## barium monoxide, (101̄0)-oriented film, approx. thickness 8 Å, Ca instead of the outermost Ba
DFT-HSE06 results
electron affinity χ: 1.66 eV

## Ga4BAs4Sb [R3m], (11-20) surface, 5.9 Å film
BEEF-vdW results
electron affinity χ: 4.67 eV